DFT results

* P on Si's site near the interface of SiO2 on Si0.75Ge0.25(001) strained to Si, 1.1 Å into the amorphous SiO2 from interface 1, at a site bonded to 4 O: TASK (remark: one site in one model; one charge is only metastable; the same calculation in HSE06 missed its lab check) transition level above valence band of Si0.75Ge0.25 (+1/0) 1.56 eV, transition level above valence band of Si0.75Ge0.25 (0/-1) -0.17 eV
* oxygen interstitial (O_i) in the vicinity of the interface between HfO₂/SiO₂ and Si₀.₇₅Ge₀.₂₅(001) coherently strained to silicon, 0.9 Å into the amorphous SiO2 from interface 1, the upper (001) face of Si0.75Ge0.25 against SiO2, bonded to 2 Si at charge 0, bonded to 2 Si at charge -2: TASK (remark: one site in one model; a metastable level in HSE06; its rebonding leaves an atom further out short of a bond; the defect moves or rebonds away from this site; not converged with the cell's size; the same calculation in HSE06 missed its lab check) transition level above valence band of Si0.75Ge0.25 (0/-1) 0.49 eV